First-principles data

Q: What does r²SCAN+rVV10 give for the reaction As-Se + H2O → As-OH + H-Se of one molecule with one As-Se bond in As2Se3 glass (once the molecule has reacted with one 2.52 Å bond between the attacked As (bonded to 3 Se) and the leaving Se (bonded to 2 As, bond angle 87°), selected for its low transition state) (remark: a learned potential made the glass)?
A: The leaving-group distance d(As–Se_lg) at the attacked As is 3.13 angstrom, the distance between the attacked As and the O of the molecule is 1.79 angstrom, the distance between the O of the molecule and the transferred H is 4.46 angstrom and the Se(leaving)–H(transferred) distance is 1.49 angstrom.